Computed values

r²SCAN predicts that W2Mo8Cr (space group C2/m) has a normalized volume derivative of the magnetic moment, (V/M)(dM/dV) of 15.0 and a bulk modulus B of 257 GPa.
r²SCAN predicts that IrTl3Na3O8 (space group #166) has an average Bader volume per Na atom of 8.3 Å³, an average Bader volume per Tl atom of 17.7 Å³, an average Bader volume per Ir atom of 11.8 Å³ and an average Bader volume per O atom of 14.7 Å³.
r2SCAN+rVV10 gives scandium(III) chloride (space group #148) an average Bader volume per Sc atom of 9.5 Å³ and an average Bader volume per Cl atom of 30.7 Å³.
r²SCAN predicts that ZnCdPbF6 (space group #163) has an energy spacing of the two uppermost valence bands of 0.43 eV.